According to DFT (PBEsol), a freestanding sheet of Sn3GeS2Se6 has a mixing energy relative to isostructural Sn2SSe3 and Ge2SSe3 sheets of 11.08 meV atom⁻¹.